Simulation summary

When SiGe2C (P-4m2) (ε = +1.5% along [100], all other strain components zero) is calculated with DFT (PBE), the lowest optical phonon at the zone centre (negative if imaginary) is 126.5 cm⁻¹.
When ZnCdSi2O6 (Cm) (-1.5% biaxial strain in the (010) plane) is calculated with PBE+D3 (remark: doubtful), the hole mass (harmonic mean over directions) is 0.928 m_e.
When the Cu-In compound Cu2In (P6_3/mmc) (at the lattice parameters of Au2In) is calculated with r2SCAN meta-GGA, the density of states within about 0.2 eV of the Fermi level is 0.275 states/eV per atom.
When CuAu-ordered GaAlN2 (P-4m2) (+3% biaxial strain in the (110) plane) is calculated with GW (G₀W₀@PBE), the calculated band gap is 3.64 eV.